Benchmark for NiAs-type CrTe

Lattice constant c. In the lab it is 6.21 Å (NiAs type (B8)), 6.15 Å (NiAs type) and 6.224 Å (hexagonal pyrrhotite structure). Calculations give 6.262 Å with GGA-PBE, 5.93 Å with GGA-PBEsol and 6.439 Å with r²SCAN.

Band gap. Experiment gives 0 eV (B8_1 (NiAs type), metallic, no gap). Calculations give 0.00 eV with LDA (VWN), 0.00 eV with revPBE, 0.00 eV with BEEF-vdW, 0.00 eV with GGA-PBEsol, 0.00 eV with r²SCAN, 0.00 eV with WC, 0.00 eV with r2SCAN+rVV10, 0.00 eV with HSE, 0.00 eV with RPBE, 0.00 eV with LDA, 0.00 eV with GGA-PBE, 0.00 eV with PBEsol+DMFT, 0.00 eV with MS-PBEl and 0.00 eV with vdW-DF-C09.